Compound	Symmetry	Case	Functional	Remark	Formation energy [eV]
ordered GaP0.2Sb0.8	I-4	Sb_{P}^0, 40-atom supercell, referenced to the pure elements	LDA	doubtful: it includes the strain energy of another functional's geometry	0.3